Computed values

CaCo2B2 [I4/mmm] was studied in DFT (r2SCAN), where its intrinsic resistivity at 300 K equals 23.5 micro-ohm cm. Cu2ZrCl6 [P-3] was studied in hybrid DFT (HSE06), where its theoretical electronic band gap equals 2.97 eV. Within r2SCAN+rVV10, Na5Co2Al3O10 [C2/m] is found to have a mass density of 4.25 g/cm^3, an energy above the convex hull of competing phases of 3 meV atom⁻¹ and a cohesive energy of 5.12 eV/atom. Within r2SCAN, for the best-conducting or the mean polarisation, Mg2Tl [I4_1/amd] is found to have a lowest plasmon energy for the most conductive or the average polarisation of 10.83 eV. Within DFT (PBEsol), Pb3BiCuSnTe6 [P6_3] is found to have an atomic volume of 32.3 Å³ per atom. CoBe [Pm-3m] was studied in DFT (PBE), where its magnetic moment equals 0.18 μB/atom. Within a learned potential, quasi-harmonic to first order, on a structure that the potential relaxed and DFT didn't, LaPdSn [Imm2] is found to have an axial thermal expansivity (1/c)(dc/dT) at room temperature from an ML potential of 9.0 ppm/°C. SbI3 [P63/mmc] was studied in r2SCAN+D4, where its formation energy from the elements equals -0.23 eV/atom. When SbI3 (BiI3 type, R-3) is measured, the formation enthalpy is -23 kcal/mol (298 K).